First-principles data

When La6As2SbP3 [C2/m, No. 12] is calculated with PBEsol, the DOS near E_F (about ±0.4 eV) is 0.214 states/eV per atom, the polycrystalline shear modulus in the Voigt-Reuss-Hill approximation is 41.11 GPa, the modulus of elasticity (Hill average) is 103.4 GPa, the maximum phonon frequency at Γ (simulation cell) is 236.8 cm^-1, the ν_VRH is 0.258 and the isotropic aggregate V_P is 4.645 km/s.
When Sn2OF2 [C2/m] is calculated with HSE06, the calculated lowest direct bandgap is 3.295 eV.